[PET-OMat-S (machine-learned potential)] hexagonal Sr2PdGa3 intermetallic in P-6m2, hexagonal: elastic constant C44 = 22.23 GPa, Poisson's ratio (Hill average) = 0.291, longitudinal speed of sound in a polycrystal = 3.512 km/s, transverse speed of sound in a polycrystal = 1.908 km/s, elastic Debye temperature = 214.6 K
[PET-MAD-S 1.6 (machine-learned potential)] tetragonal silver mercury tin sulfide (Ag2HgSnS4) in I-42m, tetragonal: elastic constant C44 = 16.25 GPa, Poisson's ratio (Hill average) = 0.400, longitudinal speed of sound in a polycrystal = 3.507 km/s, transverse speed of sound in a polycrystal = 1.431 km/s, elastic Debye temperature = 165.4 K
[PET-OMat-S (machine-learned potential)] tetragonal rubidium hafnium bromide (Rb2HfBr6) in I4/m, tetragonal: elastic constant C44 = 2.86 GPa, Poisson's ratio (Hill average) = 0.330, longitudinal speed of sound in a polycrystal = 1.627 km/s, transverse speed of sound in a polycrystal = 0.820 km/s, elastic Debye temperature = 81.92 K
[PET-OMAD-S (machine-learned potential)] orthorhombic strontium copper silicide (SrCu2Si2) in Fmmm, orthorhombic: elastic constant C44 = 67.56 GPa, Poisson's ratio (Hill average) = 0.220, longitudinal speed of sound in a polycrystal = 5.553 km/s, transverse speed of sound in a polycrystal = 3.327 km/s, elastic Debye temperature = 427.7 K